{"compound": "ZnSn", "space_group": "C2/m", "method": "DFT (r2SCAN)", "density of states within about 0.2 eV of the Fermi level [states/eV per atom]": 0.376}
{"compound": "ZrRhAuZn", "space_group": "I-4m2, No. 119", "method": "hybrid DFT (HSE06)", "theoretical band gap [eV]": 0.00}